Task: estimate the HSE06 result for C on Si's site near the interface of nitrided SiO2 on the polar faces of 4H-SiC (5.8 Å into the 4H-SiC from interface 1, the Si face, (0001), of 4H-SiC against nitrided SiO2, at a site bonded to 4 C) (remark: one site in one model).
Answer: net spin moment (charge state -2) 0.00 μB, length of the C atom's shortest bond, to C (charge state -2) 1.538 Å and intrinsic atomic orbital (IAO) charge of the C atom (charge state -2) -0.26 e

Task: estimate the HSE06 result for oxygen vacancy near the a-Al2O3/a-InGaZnO4 interface (5.1 Å into the amorphous InGaZnO4 from interface 2, at a site bonded to 2 In + 2 Zn) (remark: one site in one model).
Answer: net spin moment (charge state +1) 1 μB, shortest distance across the vacancy, Zn-In (charge state +1) 2.89 Å and largest Hirshfeld spin of one atom, on In (charge state +1) 0.18 μB